DFT results

According to HSE06, an As vacancy with extra F near the Ga-terminated GaAs(001)/Al₂O₃ interface (1.7 Å into the GaAs from interface 1, the upper cation-terminated (001) face of GaAs against Al2O3) (remark: one site in one model; this method missed its lab check) has an isotropic Ga-69 hyperfine coupling of the atom with the most spin (charge state +1) of 3296.2 MHz.

According to HSE06, an As vacancy near the interface of pseudomorphic In₀.₅Ga₀.₅As on InP(001) (6.6 Å into the In0.5Ga0.5As from interface 1, at a site bonded to 2 Ga + 2 In) (remark: one site in one model; this method missed its lab check) has an isotropic Ga-69 hyperfine coupling of the atom with the most spin (charge state -2) of 862.4 MHz.

According to HSE06, the nitrogen-vacancy–hydrogen complex near the interface of Al₂SiO₅-capped GaN(0001) (0.8 Å into the GaN from interface 2, the N face, (000-1), of GaN against Al2SiO5) (remark: one site in one model; this method missed its lab check) has an isotropic Ga-69 hyperfine coupling of the atom with the most spin (charge state +1) of 854.0 MHz.